Within r2SCAN+rVV10, orthorhombic BiSbSe3 (Pnma) is found to have a net magnetization of 0.00 μB per atom.

BiC3Pd5 (Cm) was studied in r2SCAN, where its net magnetization equals 0.00 μB per atom.

CaGe2Mg (I4/mmm) was studied in r2SCAN, where its net magnetization equals 0.00 μB per atom.

Gd3RuO6 (Ia-3) was studied in r2SCAN (remark: the magnetic order is undecided), where its net magnetization equals 0.60 μB per atom.

FMnMoNaO4 (C2/c) was studied in r2SCAN+U, where its net magnetization equals 0.00 μB per atom.

Within r2SCAN+rVV10, Pt2SnVSe6 (P63/mcm) is found to have a net magnetization of 0.00 μB per atom.

Sb3SrZn (P21/m) was studied in r2SCAN, where its net magnetization equals 0.00 μB per atom.

Within r2SCAN+rVV10, Bi2C (P2/m) is found to have a net magnetization of 0.00 μB per atom.

Sr2YBiSe5 (C2) was studied in r2SCAN, where its net magnetization equals 0.00 μB per atom.

Nb6Mn6BeSi3As2 (P3) was studied in r2SCAN, where its net magnetization equals 0.00 μB per atom.

Within r2SCAN+U, AlO4V2 (P212121) is found to have a net magnetization of 0.00 μB per atom.

Within r2SCAN, LaMgN3Ti (Pna21) is found to have a net magnetization of 0.00 μB per atom.

ZrNbWN5 (P21/c) was studied in r2SCAN, where its net magnetization equals 0.00 μB per atom.

Within r2SCAN+U, CuMn2O6W (P1) (remark: the magnetic order is undecided) is found to have a net magnetization of 0.00 μB per atom.

lithium astatide (P63mc) was studied in r2SCAN+rVV10, where its net magnetization equals 0.00 μB per atom.

Cu3P2V (R-3m) was studied in r2SCAN+rVV10, where its net magnetization equals 0.00 μB per atom.

Within optB86b-vdW, AgBiO2 (P21/m) is found to have a net magnetization of 0.00 μB per atom.

Mn2SeTe2 (P63/mmc) was studied in HSE06+D3 (remark: the magnetic order is undecided), where its net magnetization equals 1.60 μB per atom.

Within r2SCAN+rVV10, Ga2O7Ru (P1) is found to have a net magnetization of 0.03 μB per atom.

Fe8K2O13 (R-3m) was studied in r2SCAN+U, where its net magnetization equals 0.22 μB per atom.

La3PtRh2 (Pnma) was studied in r2SCAN, where its net magnetization equals 0.00 μB per atom.

AgNbO4 (P21/m) was studied in r2SCAN, where its net magnetization equals 0.00 μB per atom.

Within r2SCAN+rVV10, C2LaSc (Pnma) is found to have a net magnetization of 0.00 μB per atom.

CoInLaO5 (Pbam) was studied in r2SCAN+U, where its net magnetization equals 0.00 μB per atom.

BaMnSbSe4 (C2/m) was studied in r2SCAN, where its net magnetization equals 0.00 μB per atom.

Cu2FPS4Sn (Cmc21) was studied in r2SCAN+rVV10, where its net magnetization equals 0.00 μB per atom.

Be2(BO3)(NO3) (Ama2) was studied in r2SCAN+rVV10, where its net magnetization equals 0.00 μB per atom.

Within r2SCAN+U+rVV10, F6Hg2Mn (Pca21) (remark: the magnetic order is undecided) is found to have a net magnetization of 0.00 μB per atom.

Within r2SCAN+U, FeGdMnO6Sr (P21) (remark: the magnetic order is undecided) is found to have a net magnetization of 1.50 μB per atom.

CuGdO2 (R-3m) was studied in r2SCAN, where its net magnetization equals 0.00 μB per atom.

Within r2SCAN, SrSnO2 (Pca21) is found to have a net magnetization of 0.00 μB per atom.

Ga2HfTaN5 (P63mc) was studied in r2SCAN, where its net magnetization equals 0.00 μB per atom.